Calculated properties

According to MACE-MPA-0 (machine-learned potential), the (110) face of Li2PtSb (space group F-43m) (13.5 Å film) has a surface energy of 0.62 J/m2.